Simulation summary

## monoclinic Ba$_{8}$Sn$_{2}$Ge (C2/m, monoclinic)
DFT-r2SCAN results
density of states at the Fermi energy including spin-orbit interaction: 0.40 per eV per atom

## rhombohedral Zr$_{3}$Fe$_{7}$ZnAl (R3m, rhombohedral)
DFT-r2SCAN results
largest sphere-integrated spin magnetisation: 2.42 μ_B

## monoclinic Na$_{2}$PbHf$_{2}$Te$_{6}$ (C2/m, monoclinic)
r2SCAN+rVV10 results
lead 6s occupation number per atom: 1.9
occupied Pb 6s band centre relative to the VBM: -7.26 eV
lead 6p occupation number per atom: 1.8
hafnium 5d occupation number per atom: 2.7
tellurium 5s occupation number per atom: 1.8
occupied Te 5s band centre relative to the VBM: -10.64 eV

## orthorhombic Y$_{7}$PdSe$_{5}$ (Cmcm, orthorhombic)
r2SCAN+rVV10 results
Bader volume averaged over Y sites: 17.8 Å^3
Bader volume averaged over Pd sites: 40.4 Å^3
Bader volume averaged over Se sites: 31.0 Å^3

## rhombohedral Ir$_{3}$Ga$_{2}$S$_{2}$ (R$\bar{3}$m, rhombohedral)
DFT-r2SCAN results
color coordinate L*: 75
a*: 3
CIE 1976 b* coordinate: 6
CIELAB chroma: 6

## rhombohedral Ca$_{3}$Ni$_{8}$Au (R3m, rhombohedral)
DFT-r2SCAN results
enthalpy of formation: -0.12 eV atom⁻¹

## hexagonal Cr$_{2}$Rh$_{3}$Ir$_{3}$ (P$\bar{6}$m2, hexagonal)
DFT-r2SCAN results
remark: metallic, and in good metals electrons carry most of the heat
B/G ratio: 1.93
longitudinal sound velocity: 5.47 km s⁻¹
v$_{t}$: 3.03 km s⁻¹
average sound velocity: 3.37 km s⁻¹
T$_{Debye}$: 421 K
lower limit of lattice thermal conductivity: 1.1 W/(m·K)

## hexagonal La$_{5}$Pb$_{3}$S (P6$_{3}$/mcm, hexagonal)
DFT-r2SCAN results
density of states at the Fermi energy including spin-orbit interaction: 0.49 per eV per atom

## cubic double perovskite Ba$_{2}$DyOsO$_{6}$
DFT-r2SCAN results
electron effective mass m*: 0.76 m0

## monoclinic Y$_{3}$Al$_{2}$Si$_{4}$ (C2/m, monoclinic)
DFT-r2SCAN results
EFG V$_{zz}$ (Al): 0.22 ×10²¹ V/m²
quadrupole asymmetry parameter for aluminum: 0.96
absolute value of the nuclear quadrupole coupling constant of aluminum: 0.766 MHz
highest-frequency Al NQR line: 0.204 MHz

## monoclinic Hf$_{2}$IrCu (P2$_{1}$/m, monoclinic), 193Ir nuclear gamma resonance (NGR) spectrum
DFT-r2SCAN results
Ir isomer shift relative to Ir metal: 2.32 mm/s

## tetragonal NbNiRuGa (I$\bar{4}$m2, tetragonal)
DFT-r2SCAN results
single-crystal elastic constant C11: 252 GPa
single-crystal elastic constant C12: 220 GPa
single-crystal elastic constant C13: 180 GPa
single-crystal elastic constant C33: 323 GPa
single-crystal elastic constant C44: 87.2 GPa
single-crystal elastic constant C66: 161 GPa

## monoclinic Hf$_{2}$V$_{3}$Si$_{4}$ (P2$_{1}$/c, monoclinic)
DFT-r2SCAN results
remark: metallic, and in good metals electrons carry most of the heat
B/G ratio: 1.47
longitudinal sound velocity: 6.66 km s⁻¹
v$_{t}$: 3.98 km s⁻¹
average sound velocity: 4.40 km s⁻¹
T$_{Debye}$: 537 K
lower limit of lattice thermal conductivity: 1.4 W/(m·K)

## monoclinic K$_{2}$PmBiSe$_{4}$ (P2/m, monoclinic)
r2SCAN+rVV10 results
energy separation ΔE to the next valence band: 0.20 eV

## tetragonal CsMg$_{4}$BiSb$_{2}$ (P4/mmm, tetragonal)
r2SCAN shifted to the HSE06 gap + spin-orbit coupling results
refractive index perpendicular to the c axis at 589 nm: 3.59
n$_{c}$(589 nm): 3.54

## Y4Zn (C2/m)
DFT-r2SCAN results
mean atomic volume: 29.2 Å³ per atom

## C4H5N3BrCl (P-1)
r2SCAN+rVV10 results
energy separation ΔE to the next valence band: 0.05 eV

## NaAgCoBr4 (I-4)
r2SCAN+U+rVV10 results
opposite-spin valence band edge below the VBM: 0.06 eV
energy separation between the spin-up and spin-down conduction band minima: 0.64 eV

## LaY2N3 (C2/m)
DFT-r2SCAN results
shortest Y–N bond length: 2.44 Å
shortest La–N bond length: 2.58 Å

## orthorhombic Pb$_{2}$MnOsO$_{8}$ (Cmmm, orthorhombic)
DFT-r2SCAN results
enthalpy of formation: -1.19 eV atom⁻¹

## orthorhombic MgPtGe (Pnma, orthorhombic)
DFT-r2SCAN results
Im ε$_{inter}$ at ħω = 0.5 eV: 56
Im ε$_{inter}$ at ħω = 0.75 eV: 55
Im ε$_{inter}$ at ħω = 1 eV: 37
Im ε$_{inter}$ at ħω = 1.25 eV: 30
Im ε$_{inter}$ at ħω = 1.5 eV: 24
Im ε$_{inter}$ at ħω = 2 eV: 12

## trigonal Pb$_{2}$SCl$_{2}$ (P$\bar{3}$m1, trigonal)
r2SCAN+rVV10 results
EFG V$_{zz}$ (Cl): -1.43 ×10²¹ V/m²
quadrupole asymmetry parameter for chlorine: 0.00
absolute value of the nuclear quadrupole coupling constant of chlorine: 2.82 MHz
highest-frequency Cl NQR line: 1.41 MHz

## ScHf2TiP4 (P2/m)
DFT-r2SCAN results
total magnetic moment per atom: 0.00 μ_B/atom

## cubic Lu$_{3}$Au$_{3}$Sb$_{4}$ (I$\bar{4}$3d, cubic), 121Sb nuclear gamma resonance (NGR) spectrum
DFT-r2SCAN results
δ$_{IS}$ (Sb, rel. to InSb): 0.42 mm/s
antimony nuclear quadrupole coupling e²Qq: 9.49 mm/s
EFG V$_{zz}$ (Sb): -21.6 ×10²¹ V/m²
quadrupole asymmetry parameter for antimony: 0.00

## orthorhombic Na$_{6}$Fe$_{2}$(CO$_{3}$)$_{4}$(SO$_{4}$) (Fddd, orthorhombic)
r2SCAN+U results
oxygen 2p occupation number per atom: 4.9
occupied O 2p band centre relative to the VBM: -4.53 eV

## LaYCu2GeSi (P3m1)
DFT-r2SCAN results
Im ε$_{inter}$ at ħω = 0.5 eV: 14
Im ε$_{inter}$ at ħω = 0.75 eV: 18
Im ε$_{inter}$ at ħω = 1 eV: 36
Im ε$_{inter}$ at ħω = 1.25 eV: 29
Im ε$_{inter}$ at ħω = 1.5 eV: 27
Im ε$_{inter}$ at ħω = 2 eV: 13

## triclinic Ag$_{2}$Pd(SO$_{4}$)$_{2}$ (P$\bar{1}$, triclinic)
DFT-r2SCAN results
average Bader charge of Ag: 0.80 e
average Bader charge of Pd: 1.01 e
average Bader charge of S: 4.02 e
average Bader charge of O: -1.33 e

## SrYGa2 (P4/mmm)
DFT-r2SCAN results
Bader volume averaged over Sr sites: 21.0 Å^3
Bader volume averaged over Y sites: 17.5 Å^3
Bader volume averaged over Ga sites: 32.3 Å^3

## HfPt6In (P4/mmm)
DFT-r2SCAN results
unscreened intraband plasma energy: 3.64 eV
minimum principal-axis bare plasma energy ħω_p,min: 3.54 eV
lowest plasmon energy: 20.91 eV
α$_{s}$ (opaque sample): 42 %
T$_{vis}$ of a 10 nm film: 14 %
width of the photon-energy range with hyperbolic dispersion: 0.00 eV

## cubic MnRh (Pm$\bar{3}$m, cubic)
DFT-r2SCAN results
unscreened intraband plasma energy: 3.85 eV
lowest plasmon energy: 9.01 eV
Q$_{LSP}$ (−ε′/ε″) at 633 nm: 0.09
α$_{s}$ (opaque sample): 38 %
T$_{vis}$ of a 10 nm film: 19 %
mean ε2 over 800–2500 nm (interband only, no Drude term): 44

## orthorhombic Sc$_{3}$Cu$_{2}$Ga$_{3}$ (Cmcm, orthorhombic)
DFT-r2SCAN results
real part of the dielectric function at 633 nm: -3.4
optical dielectric constant (imaginary part, 633 nm): 14

## rhombohedral KCrF$_{6}$ (R$\bar{3}$, rhombohedral)
r2SCAN+U results
effective mass of electrons in the (001) plane: 12 m0
effective electron mass in the c direction: 16 m0